DFT results

DFT (r2SCAN) gives an O atom (bonded to 1 Ga and 2 Zn; 1.63 Å from the defect) at interstitial H (charge -1; as a hydroxyl; nearest metals Ga at 2.4 Å, Zn at 2.5 Å, Zn at 2.5 Å, Zn at 2.6 Å and Zn at 3.0 Å) in amorphous Ga-Zn oxide (Ga:Zn = 1:2) (remark: not checked against measurements; a learned potential made the glass; it may ionize in a larger cell; metals trap two of the electrons, and in HSE06 such forms are almost never as stable as charge +1; without the cell's charged background, about 0.2 eV higher per unit of positive charge; with the core hole its sign may differ) an initial-state O 1s core-level binding energy shift relative to the O average in the defect-free film of -0.26 eV and a ΔE_B(O 1s, initial state) with respect to the same site in the defect-free cell of 0.13 eV. DFT (r2SCAN) predicts that an O atom (neighbours Ga at 1.99 Å (which has 5 O), In at 2.01 Å (4 O), Zn at 2.02 Å (4 O); 2.78 Å from the defect) at interstitial H (charge -1; as H on metal; nearest metals Zn at 1.6 Å, In at 2.5 Å, Zn at 2.7 Å, Zn at 3.0 Å and In at 3.1 Å) in low-density amorphous InGaZnO₄ (4.75 g/cm³) (remark: not checked against measurements; a learned potential made the glass; usually not the lowest form at this charge; includes a lasting rearrangement of the glass; without the cell's charged background, about 0.2 eV higher per unit of positive charge; with the core hole its sign may differ) has an initial-state O 1s core-level binding energy shift relative to the O average in the defect-free film of -0.71 eV and a ΔE_B(O 1s, initial state) with respect to the same site in the defect-free cell of -0.72 eV. DFT (r2SCAN) gives an O atom (of a hydroxyl; neighbours In at 2.15 Å (which has 5 O), In at 2.17 Å (6 O), In at 2.35 Å (5 O); H at 0.986 Å; 0.99 Å from the defect) at interstitial H (charge -1; as a hydroxyl; nearest metals In at 2.4 Å, In at 2.5 Å, In at 2.6 Å, In at 2.7 Å and In at 2.9 Å) in amorphous In-Ga-Zn-O (In:Ga:Zn = 10:1:1) (remark: not checked against measurements; a learned potential made the glass; the structure isn't a minimum in HSE06; it may ionize in a larger cell; metals trap two of the electrons, and in HSE06 such forms are almost never as stable as charge +1; includes a lasting rearrangement of the glass; without the cell's charged background, about 0.2 eV higher per unit of positive charge; with the core hole its sign may differ) an initial-state O 1s core-level binding energy shift relative to the O average in the defect-free film of 1.20 eV and a ΔE_B(O 1s, initial state) with respect to the same site in the defect-free cell of 1.07 eV. DFT (r2SCAN) predicts that an O atom (bonded to 2 In and 1 Zn; to 2 In and 2 Zn without the defect; 3.11 Å from the defect) at an O vacancy (charge 0; the missing O was bonded to 2 In and 1 Ga; nearest metals In at 1.5 Å, In at 1.6 Å, Ga at 2.9 Å, Ga at 3.1 Å and In at 3.4 Å) in amorphous In-Ga-Zn-O (In:Ga:Zn = 3:1:2) (remark: not checked against measurements; a learned potential made the glass; it may ionize in a larger cell; includes a lasting rearrangement of the glass; with the core hole its sign may differ) has an initial-state O 1s core-level binding energy shift relative to the O average in the defect-free film of -0.58 eV and a ΔE_B(O 1s, initial state) with respect to the same site in the defect-free cell of -0.36 eV. DFT (r2SCAN) gives an O atom (bonded to 2 Ga and 1 Zn; 3.57 Å from the defect) at interstitial H (charge -1; as H on metal; nearest metals Ga at 1.6 Å, Zn at 1.9 Å, Zn at 2.6 Å, Ga at 2.7 Å and Ga at 3.1 Å) in amorphous In-Ga-Zn oxide (In:Ga:Zn = 1:3:6) (remark: not checked against measurements; a learned potential made the glass; usually not the lowest form at this charge; without the cell's charged background, about 0.2 eV higher per unit of positive charge; with the core hole its sign may differ) an initial-state O 1s core-level binding energy shift relative to the O average in the defect-free film of -0.31 eV and a ΔE_B(O 1s, initial state) with respect to the same site in the defect-free cell of 0.05 eV. DFT (r2SCAN) predicts that an O atom (bonded to 3 In and 1 Zn; 2.90 Å from the defect) at an O vacancy holding one H (charge +1; as H on metal; the missing O was bonded to 1 In, 1 Ga and 2 Zn; nearest metals Zn at 1.8 Å, Zn at 2.1 Å, In at 2.5 Å, Ga at 2.9 Å and Zn at 3.4 Å) in amorphous In-Ga-Zn-O (In:Ga:Zn = 4:2:3) (remark: not checked against measurements; a learned potential made the glass; without the cell's charged background, about 0.2 eV higher per unit of positive charge; with the core hole its sign may differ) has an initial-state O 1s core-level binding energy shift relative to the O average in the defect-free film of -0.28 eV and a ΔE_B(O 1s, initial state) with respect to the same site in the defect-free cell of 0.06 eV. DFT (r2SCAN) gives an O atom (bonded to 1 In, 1 Ga and 2 Zn; 3.46 Å from the defect) at an O vacancy holding one H (charge +1; as H on metal; the missing O was bonded to 3 In and 1 Zn; nearest metals Zn at 1.9 Å, In at 2.2 Å, In at 2.3 Å, In at 2.7 Å and Zn at 3.6 Å) in amorphous In-Ga-Zn-O (In:Ga:Zn = 1:1:2) (remark: not checked against measurements; a learned potential made the glass; includes a lasting rearrangement of the glass; without the cell's charged background, about 0.2 eV higher per unit of positive charge; with the core hole its sign may differ) an initial-state O 1s core-level binding energy shift relative to the O average in the defect-free film of 0.47 eV and a ΔE_B(O 1s, initial state) with respect to the same site in the defect-free cell of -0.15 eV. DFT (r2SCAN) predicts that an O atom (bonded to 2 In and 1 Ga; 2.78 Å from the defect) at interstitial H (charge +1; as a hydroxyl; nearest metals In at 2.4 Å, Ga at 2.6 Å, In at 2.7 Å, In at 2.9 Å and Ga at 3.2 Å) in indium gallium oxide (amorphous, 3 In per 1 Ga) (remark: not checked against measurements; a learned potential made the glass; without the cell's charged background, about 0.2 eV higher per unit of positive charge; with the core hole its sign may differ) has an initial-state O 1s core-level binding energy shift relative to the O average in the defect-free film of -0.20 eV and a ΔE_B(O 1s, initial state) with respect to the same site in the defect-free cell of 0.09 eV.